Crystal & Space group & System & Functional & Cell volume per atom [A^3/atom] \\
\hline
NiRhPdGa & F-43m & biaxially strained by +2% in the (001) plane & GGA-PBEsol & 13.1 \\
Zn7S3Se4 & Imm2 & -0.5% biaxial strain in the (001) plane & MACE-MPA-0+D3(BJ) (machine-learned potential) & 21.3 \\
Ti3CoS6 & R3 & R3 site ordering, fraction of unlike pairs = 50% & GGA-PBEsol & 16.1 \\
Mn3Ta5 & P4/mmm & - & MACE-MPA-0 (machine-learned potential) & 15.3 \\